{"compound": "W3Pt11", "space_group": "Pm", "system": "neutral Pt vacancy defect (v_{Pt}) (site 2 of 6), 28-atom cell", "method": "r2SCAN meta-GGA", "N(E) within ~0.4 eV of EF [states/eV per atom]": 0.662}
{"compound": "LaCuSe2", "space_group": "P2_1/c", "system": "P-for-Se substitution (P_{Se}) (3-fold site), 1 in 16", "method": "HSE06 hybrid DFT", "remark": "doubtful: it includes the strain energy of another functional's geometry", "substitutional energy [eV]": 2.04}
{"compound": "Ca6PdAu5", "space_group": "Cmmm", "system": "(010) surface, 22.6 Å film", "method": "r2SCAN meta-GGA", "γ_surf [J/m²]": 0.71}
{"compound": "Pd5Cu4", "space_group": "I4/mmm", "method": "HSE06 hybrid DFT", "N(E) within ~0.4 eV of EF [states/eV per atom]": 0.448}
{"compound": "CrMnRuSb", "space_group": "F-43m", "system": "(110) surface, 6.5 Å film", "method": "PET-OMat-S (machine-learned potential)", "γ_surf [J/m²]": 1.24}
{"compound": "FeZn13", "space_group": "C2/m", "system": "Ga substituting for Zn (site 1 of 5), 3.85% Ga", "method": "DFT (PBEsol)", "N(E) within ~0.4 eV of EF [states/eV per atom]": 0.289}
{"compound": "Fe2Al3Si", "space_group": "Fd-3m", "system": "Ge substituting for Al, 1 in 12", "method": "r2SCAN meta-GGA", "N(E) within ~0.4 eV of EF [states/eV per atom]": 0.522}
{"compound": "hexagonal Laves phase MgIr2(10-10)", "system": "8.9 Å film", "method": "HSE06 hybrid DFT", "WF [eV]": 4.13}
{"compound": "Fe5Pt4Pd", "space_group": "C2/m", "system": "neutral Pd on the Pt site (Pd_{Pt}) (next to 8 Fe and 4 Pt), 30-atom cell", "method": "DFT (PBEsol)", "N(E) within ~0.4 eV of EF [states/eV per atom]": 0.762, "spin polarization around the Fermi energy [%]": -35.37, "M_tot per cell [Bohr magnetons]": 48.39, "largest atomic spin magnetic moment [Bohr magnetons]": 2.936}
{"compound": "Ag4Cu(110)", "space_group": "P4/mmm", "system": "8.0 Å film", "method": "HSE06 hybrid DFT", "remark": "doubtful: it includes the strain energy of another functional's geometry", "γ_surf [J/m²]": 0.90}
{"compound": "triclinic CaGe2O5", "system": "Na-for-Ge substitution (Na_{Ge}) (site 1 of 3), 1 in 8", "method": "r2SCAN meta-GGA", "substitutional energy [eV]": 6.59}
{"compound": "MgLa3O", "space_group": "Pm-3m", "system": "neutral La vacancy, 40-atom cell, from the pure elements", "method": "PET-OMAD-S (machine-learned potential)", "formation enthalpy [eV]": 1.27}